Calculated properties

compound, symmetry, theory, bulk modulus K [GPa]
Tl2MgY3, P-3m1, LDA, 66